Simulation summary

V2RhGa (space group #139), (100) surface plane, 8.2 Å film by r2SCAN -> mean nearest-neighbour (NN) spacing 2.488 Å, separation of the film's two opposite outermost atomic planes 6.480 Å, shortest interatomic distance 2.387 Å
Sc4HfN5 (space group Immm), (010) surface, 6.7 Å film by r2SCAN -> mean nearest-neighbour (NN) spacing 2.197 Å, separation of the film's two opposite outermost atomic planes 4.495 Å, shortest interatomic distance 2.111 Å